With r2SCAN+rVV10, we obtain for NaTlTe$_2$ (space group P6$_3$/mmc) a ρ$_{calc}$ of 5.68 g/cm³, an atomisation energy per atom of 2.61 eV/atom and a DOS at E$_F$ of 0.062 per eV per atom. Calculations on C36 TiCr$_2$ with r2SCAN yield a ΔE$_f$ of 0.09 eV/atom. With r2SCAN, we obtain for KCuNpS3 (space group Cmcm) a shear modulus of elasticity of 21 GPa and an E-modulus of 52 GPa. With r2SCAN, we obtain for Th$_2$Be (space group I4/mcm) a shear modulus of elasticity of 35 GPa and an E-modulus of 90 GPa. Calculations on Cs$_2$PdBr$_2$Cl$_3$ (space group Immm) with HSEsol yield a ΔE$_f$ of -1.36 eV/atom. With r2SCAN, we obtain for LiCu3HfSe4 (space group P-43m) a ρ$_{calc}$ of 5.90 g/cm³, a signed distance to the hull of all other phases (positive above) of 23 meV per atom and an atomisation energy per atom of 4.13 eV/atom. With r2SCAN+rVV10, we obtain for K$_3$SeS$_2$ (space group P31m) a ΔE$_f$ of -1.11 eV/atom. With r2SCAN+rVV10, we obtain for NaBrF$_2$ (space group R-3m) a magnetic moment per atom of 0.00 Bohr magnetons per atom. With r2SCAN, we obtain for LiGaTeO$_5$ (space group P-1) an atomic volume of 11.6 Å^3/atom. With r2SCAN, we obtain for NbOs$_2$B$_6$ (space group Cmcm) a shear modulus of elasticity of 244.7 GPa and an E-modulus of 583 GPa. Calculations on HfTa$_2$Ir$_3$Ge$_3$ (space group Imm2) with PBE yield an atomic volume of 18.6 Å^3/atom. With r2SCAN, we obtain for LiMgPO4 (space group Pnma) a magnetic moment per atom of 0.00 Bohr magnetons per atom. Calculations on ilmenite-type manganese metastannate with r2SCAN+U+rVV10 yield a ρ$_{calc}$ of 6.14 g/cm³ and a signed distance to the hull of all other phases (positive above) of -2 meV per atom. Calculations on RhPdCd$_2$H$_2$ (space group P4/mmm) with r2SCAN yield a ΔE$_f$ of -0.20 eV/atom. Calculations on LaGdPt (space group Pnma) with r2SCAN yield a shear modulus of elasticity of 16 GPa and an E-modulus of 43 GPa. With PBE, we obtain for Zr$_3$Ni$_4$Sb$_4$ (space group I-42m) a magnetic moment per atom of 0.00 Bohr magnetons per atom.